Crystal	Functional	Remark	Δ$_{r}$G at 200 °C, p$_{i}$ = 1 bar for every gas [eV]
reaction RuH2(PF3)4(g) → Ru(s) + 4 PF3(g) + H2(g)	r²SCAN+rVV10//rev-vdW-DF2	this method missed its lab check, putting depositions too far uphill	-0.01